DFT-r2SCAN gives BaReO₃ [P6₃/mmc, #194] a density of 8.91 g/cc, a decomposition energy ΔEd (compound minus competing phases) of 52 meV atom⁻¹ and a cohesive energy of the solid of 5.93 eV per atom.